First-principles data

InGaZnO4, recoiling O atom, layered, Ga/Zn-ordered structure, axes b < a < c, bonded to 2 Ga and 2 Zn, 182-atom cell at 0 K, kicked along [0.73 1 0.09], 38° from pointing at a bonded neighbour, on a line that passes 0.5 Å from the O atom 3.2 Å ahead, one trajectory after a recoil of 15.7 eV / r2SCAN meta-GGA (remark: not checked against measurements; may be off, as a trajectory didn't conserve energy well; may depend on the k-points and the cell's size) / trajectory maximum of E<sub>pot</sub> − E<sub>pot</sub>(perfect crystal) 12.12 eV
Ir(CH<sub>2</sub>CCH<sub>2</sub>)(CO)<sub>3</sub>* dissociation into Ir(CO)<sub>3</sub>* and CH<sub>2</sub>CCH<sub>2</sub>* on Ir(111) with 6.2 preadsorbed CH<sub>3</sub>C per nm², lateral cell area: 1.61 nm² / harmonic transition-state theory on optB88-vdW//rev-vdW-DF2 (remark: the same calculation in rev-vdW-DF2 missed its lab check on clean surfaces' barriers; an adsorbed state may be short-lived) / log10 of the forward rate coefficient in s⁻¹ at 200 °C 10.1 / log10 of the forward rate coefficient in s⁻¹ at 300 °C 10.6 / log10 of the forward rate coefficient in s⁻¹ at 400 °C 10.9
reaction Rh(EtCp)(cod)* → Rh(EtCp)* + cod* on Rh(211) precovered with 1.1 (EtCp) per nm², 1.78 nm² cell, cod: 1,5-cyclooctadiene / RPBE//rev-vdW-DF2 (remark: the clean surface was searched harder than the layer; DFT didn't follow the whole path; the clean surface's value is doubtful) / ΔE<sub>TS</sub> relative to the clean surface (gas-phase reference for both) 0.79 eV
indium zinc oxide (amorphous, 1 In per 1 Zn), O atom (bonded to 3 In and 1 Zn; 2.50 Å from the defect) at an O vacancy holding two H (charge 0; as two H on metals; the missing O was bonded to 3 In and 1 Zn; nearest metals Zn at 1.9 Å, In at 2.1 Å, In at 2.2 Å, In at 2.8 Å and In at 3.0 Å) / r2SCAN meta-GGA (remark: such values missed their lab check; a learned potential made the glass) / oxygen-17 quadrupolar coupling C_Q 2.31 MHz / asymmetry parameter of the nuclear quadrupole interaction 0.78
amorphous In-Ga-Zn oxide (In:Ga:Zn = 2:3:1), O atom (of a hydroxyl; neighbours Ga at 1.90 Å (which has 5 O), In at 2.22 Å (6 O), In at 2.54 Å (4 O); H at 0.977 Å; 0.98 Å from the defect) at interstitial H (charge -1; as a hydroxyl; nearest metals Ga at 2.3 Å, In at 2.7 Å, In at 2.8 Å, In at 3.1 Å and Ga at 3.2 Å) / HSE06 on r2SCAN geometries (remark: such values missed their lab check; a learned potential made the glass; it may ionize in a larger cell; metals trap two of the electrons, and in HSE06 such forms are almost never as stable as charge +1) / oxygen-17 quadrupolar coupling C_Q -6.18 MHz / asymmetry parameter of the nuclear quadrupole interaction 0.58
A-La<sub>2</sub>O<sub>3</sub>, nickel at the lanthanum position, overall spin moment 2 μB when the defect charge is -1, 1 μB when it is -2, metastable arrangement when it is -1 / r2SCAN meta-GGA (remark: it has rearranged away from the named sites; the host also self-traps holes; such barriers missed their lab check, and real ones can be far lower) / classical thermal barrier for hole capture from the 1D configuration-coordinate model, starting charge state -2 0.60 eV / non-radiative hole-capture barrier by Marcus theory, starting from charge state -2 0.49 eV
BaF<sub>2</sub> bulk (Fm-3m), etch reaction BaF2(s) + HNMe2(g) → BaF(NMe2)(g) + HF(g) / HSE06-D3(BJ)//r2SCAN+rVV10 (remark: only r2SCAN+rVV10 has a lab check's verdict) / energy change of the overall reaction per etched atom 5.66 eV
the reaction CH3OH* → CH3* + OH* on Mo(110) precovered with 2.3 (Cp) per nm², 1.75 nm² cell / RPBE//rev-vdW-DF2 (remark: not checked against measurements) / ΔE<sub>rxn</sub> (species adsorbed separately) -1.42 eV
indium gallium oxide (amorphous, 1 In per 5 Ga), H atom (neighbours Ga at 1.57 Å (which has 4 O); nearest O at 2.43 and 2.43 Å) at interstitial H (charge -1; as H on metal; nearest metals Ga at 1.6 Å, Ga at 2.3 Å, Ga at 2.4 Å, Ga at 2.8 Å and Ga at 3.0 Å) / r2SCAN meta-GGA (remark: such values missed their lab check, which had only other elements; a learned potential made the glass; usually not the lowest form at this charge) / ²H quadrupole coupling constant C_Q 0.068 MHz / asymmetry parameter of the nuclear quadrupole interaction 0.30
SiH<sub>3</sub> adsorbed on Ru(10-15) precovered with 2.4 Me-amd per nm², 1.69 nm² cell, Me-amd: N,N'-dimethylacetamidinate / rev-vdW-DF2 (remark: this method missed its lab check on clean surfaces; an adsorbed state may be short-lived; the clean surface's cell may differ in width) / adsorption energy penalty vs. the clean surface (positive = weaker binding) 0.15 eV
one Ru adatom on strained Au(111) (ε<sub>xx</sub> = ε<sub>yy</sub> = +1.5%) / transition-state theory on RPBE with r2SCAN+rVV10's prefactor (remark: not checked against measurements) / per-path rate constant for hopping in the lowest-barrier direction at 25 °C 8.4e+10 s⁻¹
Ge–Ge bond rupture on H₂O attack in aqueous medium (germanium represented by the cluster GeH<sub>2</sub>(GeH<sub>3</sub>)–GeH<sub>3</sub>), direct pathway with no adduct intermediate, in pure water, 4 extra water molecules treated explicitly / LC-ωPBE-D3(BJ)/SMD//B3LYP-D4 (remark: this method missed its lab check; in ωB97M-V/SMD it lies below a neighboring minimum, so is no barrier from that side) / Gibbs energy ΔG of transition state 2 (transfer of hydrogen) relative to the infinitely separated reactants at 25 °C 168.3 kJ/mol
alpha-quartz GeO2 (P3121), F on O's site next to Y on Ge's site, charge +1, spin 1/2, about C1 symmetry, nucleus: F with 1 Ge at 1.82 Å and 1 Y at 2.19 Å, part of the defect, 2.94 Å from the atom with the most spin / HSE06 hybrid DFT (remark: in a test radical the isotropic part was over 25% off the all-electron value) / principal fluorine-19 hyperfine coupling closest to zero 0.06 MHz / intermediate-magnitude principal value of the ¹⁹F hyperfine tensor -6.16 MHz / ¹⁹F principal hyperfine coupling constant (largest in magnitude) -6.75 MHz / A<sub>FC</sub>^core(¹⁹F) 0.14 MHz
V_O filled by one H in amorphous In-W-O, In:W = 14:1 / DD-PBE0 (remark: a learned potential made the glass; not checked against measurements; only 6 of 12 sites gave a value; in r2SCAN it would probably ionise first at most sites) / σ(E<sub>m</sub>,min) over sites, metal-bound H → OH, q = +1 0.15 eV
zircon (ZrSiO<sub>4</sub>), oxygen–silicon divacancy, charge -1, spin 1/2, about C1 symmetry, nucleus: Zr with 8 O at 1.92 to 2.38 Å, 4.51 Å from the atom with the most spin / PBEsol on HSE06 geometries (remark: this charge is never the stable one; the isotropic part is numerically unsure by about 3 MHz; the isotropic part lacks core polarization) / isotropic ⁹¹Zr HFCC -9.89 MHz
Si(100)-2×1 surface saturated with H–Si–Si–OH dimers, all oriented the same way within a row, surface O atom (bonded to H and Si, and to Nb of the adsorbate; donating an H bond to O; 0.1 Å below the adsorbate-free surface's top heavy atom) beside intact adsorbed NbCl5, θ = 0.85 nm⁻² / HSE06 ΔSCF on r2SCAN+rVV10 geometries (remark: its lab check passed, but had no case like this; the surface is metastable, as it has a lower form) / binding energy E<sub>b</sub> of the oxygen 1s level with respect to the vacuum level of the surface without adsorbates (calibrated to one measured line) 537.14 eV